Computed values

| crystal | symmetry | case | method | remark | static dielectric constant | measured |
|---|---|---|---|---|---|---|
| cubic perovskite MgCsF3 | - | - | DFT (PBEsol) | - | 7.5 | - |
| t-HfO2 | - | +1.5% uniaxial strain along [001] | DFT (PBEsol) | doubtful | 77.2 | unstrained HfO2 (phase not stated): static permittivity = 24 |
| Rb2Ca2AsSb | P4mm | - | DFT (PBEsol) | - | 12.8 | - |
| ordered Ga0.75Al0.25P | Amm2, orthorhombic | - | DFT (PBEsol) | - | 12.1 | - |
| scandium hafnium tantalum oxide (ScHf2TaO8) | I-4, tetragonal | - | DFT (PBEsol) | - | 64.8 | - |
| stishovite (SiO2) | P4_2/mnm, tetragonal | +2.4% uniaxial strain along [110], other dimensions held | DFT (PBE) | - | 13.5 | unstrained SiO2 (amorphous, vitreous silica): static permittivity = 3.75 |
| LiGe2N3 | Cmc2_1, orthorhombic | on the lattice of LiSi2N3 | DFT (PBEsol) | - | 8.6 | - |
| lithium niobium oxide (Li3NbO8) | I-42m, tetragonal | - | DFT (PBEsol) | - | 11.7 | - |
| BeBr2 | Ibam | -3.6% uniaxial strain along [001] | PBE+D3(BJ) | - | 4.1 | - |
| calcium cadmium bromide (CaCdBr4) | P2/m, monoclinic | - | PBE+D3(BJ) | - | 7.0 | - |
| Ge2CO2 | I-4m2 | -2% biaxial strain in the (001) plane | PBE+D3(BJ) | - | 8.6 | - |
| scandium gallium oxide (ScGaO3) | R32, rhombohedral | - | DFT (PBE) | - | 20.1 | - |